[r2SCAN+rVV10] Cu2CdGeTe3.6Se0.4 (space group I-42m, tetragonal), chemically disordered alloy: avg. NN spacing (Cu–Te) = 2.56 Å, avg. NN spacing (Cu–Se) = 2.42 Å, avg. NN spacing (Cd–Te) = 2.82 Å, avg. NN spacing (Cd–Se) = 2.68 Å, avg. NN spacing (Ge–Te) = 2.62 Å, avg. NN spacing (Ge–Se) = 2.45 Å